Calculated properties

## BaBeCl4 in P21/m
r2SCAN+rVV10 shifted to the HSE06 gap results
refractive index at 589 nm (at 39° from c): 1.68
refractive index at 589 nm (along b): 1.69
refractive index at 589 nm (at 48° from a): 1.71